First-principles data

rutile molybdenum dioxide, (110)-oriented surface, 3.5 Å slab by HSE06 -> work function 5.99 eV; vs observed: MoO2 (P21/c): work function 5.9 eV (photoemission spectroscopy)
Cs2NiPo2 in Immm, #71, (010)-oriented surface, 12.6 Å slab by PBEsol -> work function 3.34 eV
La4YSe5 in I4/mmm, #139, (110)-oriented surface, 11.9 Å slab by LDA -> work function 2.93 eV
YFeSi in P4/nmm, #129, (100)-oriented surface, 6.0 Å slab by PBEsol -> work function 3.33 eV
NbW2Mo in Fm-3m, (110) surface, 4.5 Å film by r2SCAN -> work function 4.46 eV
Rb2PdPtO4 in Amm2, #38, (010)-oriented surface, 7.3 Å slab by r2SCAN -> work function 3.74 eV
Ca2MgAg3 in P-3m1, (10-10) surface, 8.7 Å film by r2SCAN -> work function 3.21 eV
CuGa2Te4 in I-42m, #121, (101)-oriented surface, 10.3 Å slab by r2SCAN+D4+SOC -> work function 5.29 eV
Sc3RhAl3Si2 in P-62m, #189, (10-10)-oriented surface, 22.8 Å slab by r2SCAN -> work function 3.45 eV
NbWMo in I4mm, #107, (110)-oriented surface, 11.2 Å slab by N12 -> work function 4.20 eV
Lu2Cu2In in P4/mbm, (101) surface, 9.8 Å film by BEEF-vdW -> work function 3.48 eV
Ti2Ni2CuAl5 in P4/mbm, #127, (100)-oriented surface, 4.3 Å slab by PBEsol -> work function 4.30 eV
MgAg8In2 in C2/m, #12, (001)-oriented surface, 12.6 Å slab by r2SCAN -> work function 4.13 eV
Rh3Co7 in Amm2, (110) surface, 3.9 Å film by HISS -> work function 4.36 eV
CrRu5Al4 in P4/mmm, #123, (101)-oriented surface, 11.6 Å slab by AM05 (remark: doubtful) -> work function 3.78 eV
Ag5Cu2 in C2/m, (100) surface, 4.7 Å film by N12 -> work function 4.03 eV
BaNi2Ga2 in I4/mmm, #139, (100)-oriented surface, 8.3 Å slab by HSEsol -> work function 3.26 eV
Sc3Pt2In in P4/mmm, (101) surface, 12.6 Å film by r2SCAN -> work function 3.77 eV
Ni5Ge in Cmmm, #65, (100)-oriented surface, 5.3 Å slab by PBEsol -> work function 5.00 eV
VP4 (vanadium tetraphosphide) in C2/c, #15, (001)-oriented surface, 5.4 Å slab by MS1 -> work function 5.15 eV
V3B2 in P4/mbm, #127, (101)-oriented surface, 7.9 Å slab by PBEsol -> work function 3.96 eV
CoGa2 in I4/mmm, #139, (100)-oriented surface, 5.9 Å slab by HSE06 -> work function 4.51 eV
MgIrZn in I4mm, (110) surface, 4.4 Å film by r2SCAN+SOC -> work function 4.10 eV
ordered W0.6Mo0.4 in R-3m, #166, (0001)-oriented surface, 13.6 Å slab by PBEsol -> work function 4.28 eV
ZrIrSi in Pnma, #62, (100)-oriented surface, 13.0 Å slab by r2SCAN+SOC -> work function 4.83 eV
Ba2La4Sb3O2 in I4/mmm, (101) surface, 14.5 Å film by r2SCAN -> work function 2.46 eV
CaPtCuGa2 in I-4m2, #119, (100)-oriented surface, 4.1 Å slab by HSE06 -> work function 3.68 eV
WSnS2Se2 in Cm, #8, 2D form, 3 ML by HISS (remark: doubtful) -> work function 6.19 eV
YNi2Al2 in I4/mmm, #139, (100)-oriented surface, 7.9 Å slab by r2SCAN+rVV10 -> work function 4.10 eV
RuCoNi2 in R-3m, #166, (10-10)-oriented surface, 6.6 Å slab by r2SCAN (remark: doubtful) -> work function 4.64 eV
Hf3NbCN2 in I4mm, (100) surface, 11.2 Å film by BEEF-vdW -> work function 3.35 eV
Hf4RhPd in Cmmm, #65, (100)-oriented surface, 6.9 Å slab by HSE06 -> work function 3.93 eV